DFT results

compound; space group; case; method; remark; work function φ [eV]
Ti₂MoSb (110) surface; P4/mmm; 4.8 Å thick layer; PBEsol; -; 4.4
Sr₅Sn₂ (001) surface; C2/c; 12.6 Å thick layer; r2SCAN; -; 3.0
Mg₅Cu; -; (10-10) film, approximately 9 Å in thickness, {11-20}-oriented in the parent hexagonal frame, indium in place of the outermost magnesium; TM; -; 4.1
PdCu₅Zn₆ (010) surface; Cmmm; 5.7 Å thick layer; r2SCAN+D3(BJ); -; 4.5
HfTaNb₂S₈; -; nitrogen atom occupying a sulfur lattice site (next to 2 Nb and 1 Ta) in a sheet, 1 out of 24; r2SCAN; doubtful; 5.5
ordered In₀.₂Ga₀.₄Al₀.₄Sb (010) surface; Cm; 6.6 Å thick layer; PBEsol; -; 4.8
Zr₂Al₃ (110) surface; P4/m; 9.4 Å thick layer; HSE06; -; 3.6
Ni₇Zn₃ (110) surface; C2/m; 10.3 Å thick layer; HSE12s; doubtful; 4.0
Al₂BP₂As (100) surface; I4̄m2; 9.1 Å thick layer; PBEsol; -; 5.0
Nb₃Rh₇ (100) surface; C2/m; 13.7 Å thick layer; PBEsol; -; 4.1
Ti₄RhPd (101) surface; P4/mmm; 11.6 Å thick layer; PBEsol; -; 3.3
Zr₃Ti₃GeSi₂ (101̄0) surface; P6̄2m; 6.1 Å thick layer; HSE06; -; 3.7
Ni₂CuIn₂ (101̄0) surface; P3̄m1; 14.3 Å thick layer; PBEsol; -; 4.4
BaSr₂Zn; -; (110) film, ~8 Å thick, indexed on the ordered crystal's axes, outermost Ba replaced by K; N12; -; 2.3
PtPd4; I4/m; (110) surface, 4.3 Å film; PBEsol; -; 4.9
Rh₂Pd₃; -; (0001) film, t_film ≈ 11 Å, surface ∥ parent {111}_cubic, outermost Rh → Cu; PBEsol+SOC; -; 4.8
ScRhPtIn (100) surface; I4̄m2; 6.4 Å thick layer; r2SCAN; -; 4.0
TiTa₄Mn₅ (110) surface; P4/mmm; 8.5 Å thick layer; PBEsol; -; 4.7
HfPtPd₂ (001) surface; Cmcm; 6.9 Å thick layer; r2SCAN; -; 5.0
Sr₃Pd₂Ge₄ (001) surface; C2/m; 17.5 Å thick layer; r2SCAN; -; 3.4
Sc₅Ru₄In (101) surface; P4/mmm; 6.3 Å thick layer; HSE06; -; 3.5
Hf2Ti3Ge4; P21/c; (100) surface, 12.9 Å film; PBEsol; -; 4.9
HfTiNbSn; P4mm; (110) surface, 7.4 Å film; HSE06; -; 4.4
Ta₃Nb₄Mn (110) surface; P4/mmm; 6.8 Å thick layer; HISS; doubtful: the cells may be in different spin or electronic states, so their differences needn't come from the stated change; 4.6